Simulation summary

At the DFT (r2SCAN) level, an O atom (bonded to 1 In, 1 Ga and 2 Zn; 2.62 Å from the defect) at interstitial H (charge -1; as H on metal; nearest metals Zn at 1.7 Å, Ga at 1.8 Å, Zn at 2.7 Å, Ga at 2.9 Å and Zn at 3.0 Å) in non-crystalline InGaZnO<sub>4</sub> (remark: not checked against measurements; a learned potential made the glass; usually not the lowest form at this charge; without the cell's charged background, about 0.2 eV higher per unit of positive charge; with the core hole its sign may differ) shows an O 1s binding energy shift without final-state effects, relative to the O average in the defect-free film of -0.29 eV and an initial-state contribution to the O 1s binding energy shift, referenced to the same atom with no defect present of -0.23 eV.